First-principles data

tetragonal NbV2B3 (I4/mmm, no. 139) | LDA (remark: doubtful: the cell and its end members may not have kept one structure) | alloy formation enthalpy from the Fm-3m parent compounds VB and NbB: 71.82 meV per atom